DFT results

Calculations on the (11-20) surface of V2Ru3Ge2 (space group R3m) (6.2 Å film) with r²SCAN yield an E_surf of 2.3 J/m^2.

Calculations on Y5PtZn4 (101) (space group P4/mmm, no. 123) (d_slab = 10.4 Å) with r²SCAN yield an E_surf of 1.4 J/m^2.

Calculations on CaZnTeO5 (110) (space group C2/c, no. 15) (d_slab = 10.1 Å) with PBEsol+U (remark: doubtful: it includes the strain energy of another functional's geometry) yield an E_surf of 0.8 J/m^2.

Calculations on ZrRuAl (100) (space group Cmcm, no. 63) (d_slab = 8.2 Å) with PET-MAD-S 1.6 (machine-learned potential) yield an E_surf of 2.2 J/m^2.

With HSE06, we obtain for Li2BaSrBi2 (11-20) (space group P-3m1, no. 164) (d_slab = 7.4 Å) an E_surf of 0.6 J/m^2.

Calculations on Ba2CN2I2 (010) (space group C2/m, no. 12) (d_slab = 11.9 Å) with HISS (remark: doubtful: it includes the strain energy of another functional's geometry) yield an E_surf of 0.3 J/m^2.

With r²SCAN, we obtain for the (100) surface of Y3GeTe2 (space group Immm) (4.2 Å film) an E_surf of 0.9 J/m^2.

Calculations on the (001) surface of Sr2CuP2O8 (space group C2/m) (12.6 Å film) with HSE06 (remark: not the ground state) yield an E_surf of 0.4 J/m^2.